Crystal	Space group	System	Method	Remark	Result
the reaction SiHCl3* → SiHCl2* + Cl* on Si-terminated MnP-type RhSi(011) (axes b < a < c) precovered with 3.8 CH2CHCH2 per nm²	-	1.58 nm² cell	harmonic transition-state theory on rev-vdW-DF2	this method missed its lab check on clean surfaces' barriers; the layer has a lower arrangement that the search missed; the layer rearranges into a higher form than its reference, and a lower one may exist; the saddle is mainly another motion than the bond's breaking; may be too fast, as any rise to the separated fragments isn't counted; further bonds break past the saddle	log10 of the rate constant of the forward reaction in s⁻¹ at 200 °C 5.7; log10 of the rate constant of the forward reaction in s⁻¹ at 300 °C 6.8; log10 of the rate constant of the forward reaction in s⁻¹ at 400 °C 7.5
O interstitial near the o-Hf0.5Zr0.5O2(100)/a-SiO2 interface	-	0.4 Å into the orthorhombic Hf0.5Zr0.5O2 from interface 2, bonded to 1 Hf + 1 Si + 1 Zr at charge +2, bonded to 1 Hf + 1 Si + 1 Zr at charge -2	r²SCAN	one site in one model; its rebonding leaves an atom further out short of a bond; the defect moves or rebonds away from this site; its depth differs with its charge; the same calculation in HSE06 missed its lab check	ε(+2/+1) above the valence band of orthorhombic-phase Hf0.5Zr0.5O2 0.37 eV
subsurface interstitial H under the Ni-terminated δ-Ni2Si(100) surface	-	axes b < a < c, the most weakly bound atom of an adsorbed layer of 9.6 H atoms/nm² (5 per cell), with the others left on the surface, most stable site 2.15 to 4.3 Å deep	rev-vdW-DF2	this method missed its lab check on pure metals; reference state: metastable, as a structure with two adatoms bonded lies lower	E_rel with respect to H_ads 1.07 eV
amorphous InGaZnO4 with 6.9 OH/nm²	-	band of the bend of OH bonded to two Zn (the lower in wavenumber of 2 such; one mode per cell) at the reacting site after the step O-H* + O-ZnEt* → (O)2Zn* + C2H6 (earlier: ZnEt2 binds at O-H and loses Et as C2H6), 1.2 nm² cell	rev-vdW-DF2	such values missed their lab check in r2SCAN+rVV10; one small patch, and a learned potential made the glass; the product may have lower forms; less sure, as it couples to atoms that were held	harmonic wavenumber 731 cm^-1
chlorinated monoclinic HfO2(-111), with 9.2 Cl per nm²	-	ligand transfer Cl* + Hhfac → hfac* + HCl, which hands hfac to a top Hf atom (originally bonded to 4 O and 3 Cl), 1.31 nm² cell	HSE06-D3(BJ)//r2SCAN+rVV10	not checked against measurements; a far lower form of the product probably exists; includes the strain of a crowded layer	E_rxn, isolated reactants to isolated products 0.44 eV; reaction energy to the adsorbed products, referenced to the separated reactants, excluding desorption 0.21 eV; E_des of the gaseous product 0.23 eV
SiH3(NMe2) adsorbed on bare ZrN(100)	-	coverage 0.73 per nm², intact	r2SCAN+rVV10	-	E_def(surface) 0.28 eV; adsorbate deformation energy 2.78 eV; interaction energy of the deformed adsorbate and surface -5.29 eV; nonlocal vdW term of the adsorption energy -0.50 eV
bare β-Ga2O3 (010) surface	-	C atom (in C6H16NSi; bonded to H, N and 2 C; C-N 1.52 Å, C-C 1.53 Å) of reacted SiH3(NiPr2) (split into C6H16NSi (on Ga and O) and H (on Ga)), coverage 0.73 per nm²	HSE06 ΔSCF on r2SCAN+rVV10 geometries	its lab check passed, but had no case like this; the surface is metastable, as it has a lower form; other products may be lower	BE(C 1s) relative to E_vac of the surface prior to adsorption (single-line experimental calibration) 291.79 eV
amorphous In-Ga-Zn oxide (In:Ga:Zn = 1:3:2)	-	Ga atom (bonded to 4 O; 3.42 Å from the defect) at interstitial H (charge -1; as a hydroxyl; nearest metals Ga at 2.4 Å, Ga at 2.7 Å, Ga at 2.7 Å, Zn at 2.7 Å and Zn at 2.7 Å)	LAK on r2SCAN geometries	such values missed their lab check; a learned potential made the glass; metals trap two of the electrons, and in HSE06 such forms are almost never as stable as charge +1; includes a lasting rearrangement of the glass; the sign means little, as η is near 1	⁷¹Ga quadrupolar coupling constant C_Q -9.0 MHz
a free-standing (-111) film of 6 cation layers cut from monoclinic (P21/c) Hf0.5Zr0.5O2	-	Hf and Zr in alternate planes, bare, doped with 2 Sm for Hf and 1 O vacancy per 44 Å² cell, dopants in the outermost cation layer	r2SCAN+rVV10	not checked against measurements; the k-mesh can miss a band edge; 4f levels left out	E_vac − E_VBM at the surface closest to the dopants 5.57 eV; ionization potential on the side away from the dopants 6.83 eV; EA (surface nearest the dopants) 1.70 eV; surface electron affinity on the side of the slab furthest from the dopant atoms 2.97 eV; calculated band gap (counting any surface states) 3.9 eV
reaction RuCp2* + O* → Ru(cyclo[CCHCHCHCH])(Cp)* + OH* on Ru(10-15) precovered with 8.9 O per nm²	-	1.69 nm² cell	rev-vdW-DF2	this method missed its lab check on clean surfaces' barriers; the layer rearranges into a higher form than its reference, and a lower one may exist; an adsorbate's ring lies on the surface, and has nearly left its metal; the layer rearranges into a lower form than its reference; the layer has a lower arrangement that the search missed; the barrier may be far too high, as the path may not begin at the reactant's lowest pose; the search may have missed a lower arrangement of the layer	activation energy relative to the separately adsorbed reactants 1.47 eV
ZB InP	-	rhodium substitutional on indium, net spin 2 μB at charge 0 and 3 μB at charge -1	r²SCAN	the spin is unsure	generalised configuration coordinate offset ΔQ between the 0 and -1 charge states 2.29 amu^½ Å; maximum displacement of any atom between the q = 0 and q = -1 geometries 0.10 angstrom
HCOO adsorbed on Rh(111) precovered with 1.3 hfac per nm²	-	1.57 nm² cell, hfac: hexafluoroacetylacetonate	rev-vdW-DF2	-	nearest surface Rh distance from adsorbate O 2.07 angstrom; d(O–C) in the adsorbate 1.27 angstrom; d(C–H) in the adsorbate 1.10 angstrom
c-Si	-	complex of indium at a substitutional site and interstitial chromium, charge 0, spin 5/2, about C3v symmetry	HSE06	-	summed spin population Σρ(Cr) 4.02 electrons; summed spin population Σρ(In) 0.05 electrons; summed spin population Σρ(Si) 0.93 electrons
wurtzite GaN	P6_3mc, no. 186	complex of a manganese substitutional on gallium and a nitrogen-site vacancy, net spin 4 μB at charge +3 and 3 μB at charge +2	r²SCAN	the spin is unsure; one charge would lose its carrier to a band	generalised configuration coordinate offset ΔQ between the +3 and +2 charge states 3.74 amu^½ Å; maximum displacement of any atom between the q = +3 and q = +2 geometries 0.25 angstrom
(0001) surface of β-Si3N4 with 6.0 NH2 nm⁻² and 6.0 NH nm⁻²	-	etch step (*N)2(*NH)Si(NH2) + HF(g) → (*N)(*NH)SiF(NH2) + *NH (HF breaking the Si-N back bond (to *N)), 1.50 nm² cell	ωB97M-V//r2SCAN+rVV10	not checked against measurements	energy change from the separated reactants to the product -0.01 eV; energy change of reaction from isolated reactants to product, best site found -0.28 eV
F* + H2* → H* + HF* on Pt(111)	-	-	optB88-vdW//rev-vdW-DF2	not checked against measurements	ΔE of reaction with adsorbates at infinite separation -1.22 eV